DFT results

reaction MoHCp(CO)3(g) + 5 H2O2(g) → Mo(s) + 5 CO2(g) + 3 CO(g) + 8 H2(g) by rev-vdW-DF2 (remark: this method missed its lab check, putting depositions too far uphill) → electronic energy change of the reaction, ΔE -10.41 eV, reaction free energy ΔG(T = 200 °C, pi = 1 bar for each gas) -17.85 eV, reaction free energy ΔG(T = 300 °C, pi = 1 bar for each gas) -19.08 eV, reaction free energy ΔG(T = 400 °C, pi = 1 bar for each gas) -20.31 eV
reaction RhH(PF3)4(g) → Rh(s) + 4 PF3(g) + 1/2 H2(g) by rev-vdW-DF2 (remark: this method missed its lab check, putting depositions too far uphill) → electronic energy change of the reaction, ΔE 1.89 eV, reaction free energy ΔG(T = 200 °C, pi = 1 bar for each gas) -0.93 eV, reaction free energy ΔG(T = 300 °C, pi = 1 bar for each gas) -1.46 eV, reaction free energy ΔG(T = 400 °C, pi = 1 bar for each gas) -1.98 eV
the reaction Ru(C6H6)(chd)(g) + 1/2 O2(g) → Ru(s) + 2 C6H6(g) + H2O(g), chd: 1,3-cyclohexadiene by r2SCAN+rVV10//rev-vdW-DF2 (remark: this method missed its lab check, putting depositions too far uphill) → electronic energy change of the reaction, ΔE -3.37 eV, reaction free energy ΔG(T = 200 °C, pi = 1 bar for each gas) -4.46 eV, reaction free energy ΔG(T = 300 °C, pi = 1 bar for each gas) -4.68 eV, reaction free energy ΔG(T = 400 °C, pi = 1 bar for each gas) -4.90 eV
reaction Ir(C2H4)2Cp(g) + 25/2 O3(g) → Ir(s) + 2 C2H4(g) + 5 CO2(g) + 25/2 O2(g) + 5/2 H2O(g) by optB88-vdW//rev-vdW-DF2 (remark: this method missed its lab check, putting depositions too far uphill) → electronic energy change of the reaction, ΔE -43.62 eV, reaction free energy ΔG(T = 200 °C, pi = 1 bar for each gas) -49.42 eV, reaction free energy ΔG(T = 300 °C, pi = 1 bar for each gas) -50.66 eV, reaction free energy ΔG(T = 400 °C, pi = 1 bar for each gas) -51.87 eV